Computed values

## Ba3W2O9 (space group R-3m), Rb substituting for Ba (site 2 of 2), 1 in 6
r²SCAN+rVV10 results
total spin magnetic moment of the cell: 1 Bohr magnetons
max. atomic spin moment m_s: 0.174 Bohr magnetons

## fergusonite LuNbO4 (space group C2/c), Ru substituting for Nb, 25% Ru
DFT-PBEsol results
total spin magnetic moment of the cell: 1 Bohr magnetons
max. atomic spin moment m_s: 0.500 Bohr magnetons